Relaxed structures from a DFT study of the reaction N-Ta(NtBu)(NEt2)2* + N2H4 → N-Ta(NtBu)(NEt2)(NHNH2)* + HNEt2 (co-reactant's ligand exchange; following N-H* + Ta(NtBu)(NEt2)3 → N-Ta(NtBu)(NEt2)2* + HNEt2; the grafted Ta is bonded to one NH of the surface) on β-Si3N4(0001) with 6.0 NH2 and 6.0 NH per nm²

They can include metastable forms, forms that only their symmetry keeps from distorting, and reference structures, such as a clean host or a free molecule. Many lattices were held, and may come from another functional. Learned potentials proposed many of the starting structures, and made any amorphous part.

A slab (8 C, 66 H, 73 N, 45 Si and 1 Ta atoms), relaxed in r2SCAN+rVV10 with the first 60 atoms held:
193
Lattice="13.1581 0 0 -6.5791 11.3953 0 0 0 27.5" pbc="T T F"
H 10.907 0.976 6
H 6.859 1.361 6
H 1.971 1.461 6
H 4.328 4.775 6
H 0.28 5.159 6
H 8.55 5.26 6
H -2.251 8.573 6
H 6.859 8.958 6
H 1.971 9.058 6
H 4.546 1.866 6.36
H -0.657 2.727 6.36
H 9.268 3.005 6.359
H -2.033 5.664 6.36
H 5.922 6.525 6.36
H 2.69 6.803 6.359
H 4.546 9.463 6.36
H -0.657 10.323 6.36
H -3.89 10.602 6.359
N 8.772 0 7.197
Si 10.487 0.212 7.197
Si 7.731 1.378 7.197
Si 1.52 2.207 7.197
N -0.203 2.392 7.197
N 4.609 2.426 7.197
N 8.752 2.779 7.197
N 2.193 3.798 7.197
Si 3.908 4.011 7.197
Si 1.152 5.177 7.197
Si 8.099 6.006 7.197
N -1.97 6.225 7.197
N 6.376 6.19 7.197
N 2.173 6.577 7.197
N -4.386 7.597 7.197
Si -2.672 7.809 7.197
Si 7.731 8.975 7.197
Si 1.52 9.804 7.197
N -0.203 9.989 7.197
N 4.609 10.023 7.197
N -4.406 10.375 7.197
N 4.386 0 8.649
N 10.985 1.02 8.649
N 1.97 1.372 8.649
N 6.782 1.406 8.649
Si 5.059 1.591 8.649
Si -1.152 2.42 8.649
Si 9.251 3.586 8.649
N -2.193 3.798 8.649
N 4.406 4.818 8.649
N 0.203 5.205 8.649
N 8.549 5.171 8.649
Si -1.52 5.39 8.649
Si 5.427 6.218 8.649
Si 2.672 7.384 8.649
N 4.386 7.597 8.649
N -2.173 8.617 8.649
N 1.97 8.969 8.649
N 6.782 9.003 8.649
Si 5.059 9.188 8.649
Si -1.152 10.017 8.649
Si -3.908 11.183 8.649
Si 10.488 0.198 10.098
Si 7.739 1.388 10.096
Si 1.509 2.209 10.102
N -0.217 2.394 10.096
N 4.612 2.413 10.093
N 8.761 2.792 10.095
N 2.191 3.801 10.131
Si 3.912 3.998 10.101
Si 1.157 5.191 10.104
Si 8.085 6.008 10.101
N -1.962 6.208 10.096
N 6.359 6.189 10.097
N 2.181 6.591 10.095
N -4.385 7.597 10.13
Si -2.664 7.797 10.103
Si 7.739 8.988 10.1
Si 1.506 9.802 10.104
N -0.219 9.985 10.093
N 4.618 10.009 10.095
N -4.399 10.391 10.095
N 2.191 11.393 10.119
N 10.98 1.004 11.548
N 6.793 1.424 11.54
Si -1.17 2.401 11.548
N 1.96 1.381 11.555
Si 5.078 1.586 11.552
Si 9.238 3.6 11.559
N 4.406 4.8 11.557
N 0.214 5.221 11.563
N 8.53 5.177 11.557
Si -1.507 5.38 11.557
Si 5.414 6.204 11.558
Si 2.667 7.404 11.555
N -2.164 8.596 11.557
N 1.954 8.974 11.561
N 6.796 9.017 11.553
Si 5.076 9.184 11.556
Si -1.158 10.003 11.557
Si -3.907 11.201 11.554
N -2.19 11.394 11.643
N 10.96 3.793 11.655
N 4.387 7.596 11.652
N -0.158 2.377 12.926
N 4.572 2.452 12.935
N 8.728 2.738 12.946
N -2.034 6.237 12.944
N 6.418 6.216 12.943
N 2.186 6.516 12.94
N -0.156 10.009 12.936
N 4.57 10.054 12.938
N -4.398 10.327 12.936
Si 10.469 0.227 13.01
Si 7.711 1.36 13.007
Si 1.537 2.198 13.024
Si 3.896 4.015 13.017
Si 1.15 5.157 13.029
Si 8.112 6.012 13.018
Si -2.678 7.825 13.022
Si 7.731 8.965 13.01
Si 1.54 9.821 13.031
N 8.77 0.014 13.13
N 2.188 3.789 13.184
N -4.384 7.599 13.177
H 4.196 1.816 13.637
H 9.477 2.698 13.637
H -2.531 5.611 13.582
H 2.967 6.421 13.595
H 6.081 6.898 13.624
H 4.172 9.429 13.639
H -3.639 10.278 13.617
H -0.509 10.674 13.625
H -0.642 2.772 13.723
H 1.908 7.991 14.292
N 10.894 1.096 14.449
N 6.725 1.221 14.406
N 2.077 1.378 14.44
N 4.324 4.921 14.425
N 8.681 5.184 14.428
H -0.65 5.762 14.368
N -2.234 8.717 14.432
N 6.736 8.896 14.419
N 0.228 5.262 14.497
N 2.035 8.997 14.457
H 1.788 0.422 14.592
H 8.358 4.236 14.573
H 5.304 5.118 14.578
H -1.252 8.899 14.592
H 6.057 9.634 14.556
H 11.867 1.058 14.727
H 6.106 1.967 14.683
H 0.053 4.391 14.981
H 7.178 0.764 15.189
H 10.306 0.804 15.227
H 2.096 1.917 15.294
H 3.863 4.623 15.275
H 8.624 5.727 15.28
H -2.681 8.394 15.281
H 7.251 8.708 15.269
H 4.022 7.152 15.859
H 0.819 6.532 15.973
H 8.325 2.198 16.215
H 5.552 7.766 16.422
Ta 2.104 9.257 16.453
N 1.313 7.068 16.699
C 4.535 7.513 16.758
H 6.112 10.27 16.774
H 6.112 0.942 16.943
N 1.877 10.972 16.989
H 4.74 11.338 17.111
C 8.69 2.013 17.229
H 9.783 1.956 17.192
N 0.619 8.204 17.222
N 3.867 8.718 17.245
H 5.17 5.527 17.352
H 1.684 6.459 17.422
C 5.442 10.631 17.56
C 8.109 0.714 17.808
C 4.619 6.375 17.773
H -0.151 8.015 17.849
C 6.58 0.818 17.921
H 8.417 2.868 17.856
H 3.625 6.026 18.065
C 4.672 9.481 18.199
H 6.045 11.163 18.303
H -0.397 11.299 18.369
H 6.295 1.668 18.551
H 5.136 6.682 18.686
H 5.38 8.805 18.698
H 4.024 9.876 18.986
C 8.683 0.522 19.219
H 9.775 0.5 19.185
H 1.749 10.975 19.647
H 8.378 1.343 19.876

A slab (8 C, 66 H, 73 N, 45 Si and 1 Ta atoms), relaxed in r2SCAN+rVV10 with the first 60 atoms held:
193
Lattice="13.1581 0 0 -6.5791 11.3953 0 0 0 27.5" pbc="T T F"
H 10.907 0.976 6
H 6.859 1.361 6
H 1.971 1.461 6
H 4.328 4.775 6
H 0.28 5.159 6
H 8.55 5.26 6
H -2.251 8.573 6
H 6.859 8.958 6
H 1.971 9.058 6
H 4.546 1.866 6.36
H -0.657 2.727 6.36
H 9.268 3.005 6.359
H -2.033 5.664 6.36
H 5.922 6.525 6.36
H 2.69 6.803 6.359
H 4.546 9.463 6.36
H -0.657 10.323 6.36
H -3.89 10.602 6.359
N 8.772 0 7.197
Si 10.487 0.212 7.197
Si 7.731 1.378 7.197
Si 1.52 2.207 7.197
N -0.203 2.392 7.197
N 4.609 2.426 7.197
N 8.752 2.779 7.197
N 2.193 3.798 7.197
Si 3.908 4.011 7.197
Si 1.152 5.177 7.197
Si 8.099 6.006 7.197
N -1.97 6.225 7.197
N 6.376 6.19 7.197
N 2.173 6.577 7.197
N -4.386 7.597 7.197
Si -2.672 7.809 7.197
Si 7.731 8.975 7.197
Si 1.52 9.804 7.197
N -0.203 9.989 7.197
N 4.609 10.023 7.197
N -4.406 10.375 7.197
N 4.386 0 8.649
N 10.985 1.02 8.649
N 1.97 1.372 8.649
N 6.782 1.406 8.649
Si 5.059 1.591 8.649
Si -1.152 2.42 8.649
Si 9.251 3.586 8.649
N -2.193 3.798 8.649
N 4.406 4.818 8.649
N 0.203 5.205 8.649
N 8.549 5.171 8.649
Si -1.52 5.39 8.649
Si 5.427 6.218 8.649
Si 2.672 7.384 8.649
N 4.386 7.597 8.649
N -2.173 8.617 8.649
N 1.97 8.969 8.649
N 6.782 9.003 8.649
Si 5.059 9.188 8.649
Si -1.152 10.017 8.649
Si -3.908 11.183 8.649
Si 10.488 0.198 10.098
Si 7.739 1.388 10.096
Si 1.509 2.21 10.101
N -0.217 2.394 10.096
N 4.612 2.413 10.093
N 8.76 2.792 10.095
N 2.191 3.801 10.133
Si 3.912 3.999 10.101
Si 1.157 5.191 10.104
Si 8.085 6.008 10.101
N -1.963 6.208 10.096
N 6.359 6.189 10.096
N 2.18 6.591 10.096
N -4.386 7.598 10.131
Si -2.664 7.797 10.103
Si 7.739 8.988 10.1
Si 1.506 9.802 10.104
N -0.219 9.985 10.094
N 4.617 10.01 10.095
N -4.399 10.391 10.095
N 2.191 11.393 10.119
N 10.98 1.004 11.548
N 6.793 1.424 11.54
Si -1.169 2.401 11.548
N 1.96 1.381 11.555
Si 5.077 1.586 11.552
Si 9.237 3.6 11.559
N 4.406 4.8 11.557
N 0.214 5.221 11.563
N 8.531 5.178 11.557
Si -1.507 5.38 11.558
Si 5.414 6.204 11.558
Si 2.666 7.404 11.555
N -2.164 8.596 11.557
N 1.954 8.974 11.561
N 6.795 9.017 11.553
Si 5.075 9.184 11.556
Si -1.158 10.003 11.558
Si -3.907 11.201 11.554
N -2.19 11.394 11.645
N 10.96 3.793 11.656
N 4.386 7.596 11.652
N -0.157 2.377 12.926
N 4.573 2.454 12.935
N 8.727 2.738 12.946
N -2.036 6.237 12.944
N 6.417 6.216 12.943
N 2.185 6.516 12.941
N -0.155 10.008 12.937
N 4.569 10.055 12.938
N -4.401 10.328 12.937
Si 10.469 0.228 13.011
Si 7.71 1.36 13.007
Si 1.539 2.199 13.024
Si 3.897 4.016 13.016
Si 1.15 5.156 13.028
Si 8.111 6.012 13.017
Si -2.679 7.826 13.021
Si 7.729 8.965 13.01
Si 1.542 9.821 13.031
N 8.771 0.014 13.131
N 2.189 3.79 13.184
N -4.385 7.6 13.178
H 4.196 1.816 13.635
H 9.476 2.699 13.638
H -2.535 5.61 13.581
H 2.967 6.419 13.594
H 6.081 6.9 13.623
H 4.172 9.43 13.64
H -3.643 10.281 13.619
H -0.508 10.674 13.625
H -0.638 2.782 13.72
H 1.916 7.991 14.292
N 10.895 1.097 14.45
N 6.723 1.221 14.405
N 2.082 1.381 14.44
N 4.325 4.925 14.422
N 8.681 5.183 14.427
H -0.659 5.747 14.363
N -2.237 8.72 14.431
N 6.733 8.895 14.419
N 0.224 5.256 14.493
N 2.041 8.998 14.456
H 1.788 0.429 14.603
H 8.353 4.237 14.573
H 5.305 5.125 14.573
H -1.255 8.905 14.591
H 6.056 9.633 14.558
H 11.869 1.062 14.724
H 6.106 1.97 14.68
H 0.061 4.388 14.986
H 7.18 0.768 15.19
H 10.31 0.802 15.228
H 2.114 1.929 15.288
H 3.864 4.632 15.274
H 8.625 5.728 15.279
H -2.685 8.401 15.28
H 7.246 8.699 15.269
H 4.022 7.157 15.849
H 0.8 6.545 15.957
H 8.313 2.21 16.216
H 5.545 7.756 16.444
Ta 2.099 9.259 16.452
N 1.29 7.074 16.691
C 4.522 7.504 16.761
H 6.128 10.239 16.83
H 6.11 0.943 16.949
N 1.877 10.976 16.983
H 4.756 11.315 17.145
C 8.686 2.019 17.226
H 9.779 1.966 17.182
N 0.6 8.216 17.207
H 5.156 5.515 17.345
N 3.854 8.706 17.255
H 1.64 6.457 17.418
C 5.444 10.6 17.604
C 8.111 0.717 17.805
C 4.585 6.352 17.762
H -0.203 8.035 17.792
C 6.583 0.819 17.925
H 8.415 2.87 17.86
H 3.586 5.989 18.017
C 4.654 9.453 18.223
H 6.036 11.123 18.363
H -0.389 11.297 18.373
H 6.298 1.665 18.559
H 5.072 6.649 18.694
H 5.349 8.767 18.726
H 4.001 9.848 19.006
C 8.694 0.524 19.212
H 9.786 0.497 19.17
H 1.76 10.977 19.641
H 8.396 1.344 19.873
